First-principles data

Q: What does r²SCAN give for cubic CrIr$_{3}$ intermetallic (Pm$\bar{3}$m)?
A: The near-Fermi-level density of states (DOS, window half-width ≈ 0.4 eV) is 0.687 states/eV per atom, the DOS spin polarization near E$_{F}$ is 36.35 % and the highest spin moment of any atom is 2.381 Bohr magnetons.

Task: estimate the r²SCAN result for monoclinic copper cadmium gallium sulfide CuCdGaS$_{3}$ (Cm).
Answer: bulk modulus B$_{0}$ 74 GPa

Q: What does MACE-MPA-0 (machine-learned potential) give for K2TaNbO6 (Imm2) (+1% biaxial strain in the (010) plane)?
A: The energy relative to the unstrained structure is 1.412 meV atom⁻¹ and the ⟨σ$_{∥}$⟩ (tension positive) is 1.605 GPa.

Task: estimate the PET-OMAD-S (machine-learned potential) result for cubic magnesium copper silver antimonide Mg$_{4}$CuAg$_{3}$Sb$_{4}$ (P$\bar{4}$3m).
Answer: bulk modulus B$_{0}$ 63 GPa

Task: estimate the HSE06 result for rhombohedral Ag$_{3}$AuSeTe (R3).
Answer: mean atomic volume 24.4 Å^3/atom

Task: estimate the HSE06+BSE result for hexagonal sodium hafnium fluoride Na$_{2}$HfF$_{6}$ (P$\bar{6}$2m).
Answer: E$_{B}$ of the lowest-lying direct exciton 2.459 eV, lowest bright exciton energy 7.983 eV and BSE refractive index at 589 nm 1.589

Q: What does HSE06 give for rhombohedral lithium cadmium nitride Li$_{4}$CdN$_{2}$ (R$\bar{3}$m)?
A: The calculated direct band gap is 2.431 eV.

Q: What does HSE06 give for tetragonal Al$_{3}$P$_{2}$Sb (I$\bar{4}$m2) (biaxially strained by -1% in the (001) plane)?
A: The calculated direct band gap is 1.884 eV.

Q: What does CHGNet 0.3.0 (machine-learned potential) give for A15 PtV$_{3}$ (biaxially strained by +1.6% in the (001) plane) (remark: without LO-TO splitting)?
A: The maximum zone-center phonon frequency (no LO-TO splitting) is 167 1/cm.

Q: What does HSE06 give for HfNi3 (Pm-3m)?
A: The C44 is 95.19 GPa, the isotropic Poisson ratio (VRH) is 0.297, the speed of sound (longitudinal, polycrystalline) is 5.184 km/s, the transverse wave speed c$_{T}$ in a polycrystalline solid is 2.787 km/s and the Debye temperature from elastic constants is 397.8 K.

Task: estimate the HSE06 result for Mg3BN3 (P4/mmm) (+3% biaxial strain in the (001) plane).
Answer: lowest ω$_{opt}$(Γ) (< 0 if imaginary) 151.5 1/cm

Task: estimate the Stillinger-Weber (force field) result for monoclinic Cd$_{2}$S$_{3}$SeZn$_{2}$ (C2) (remark: without LO-TO splitting).
Answer: maximum zone-center phonon frequency (no LO-TO splitting) 445 1/cm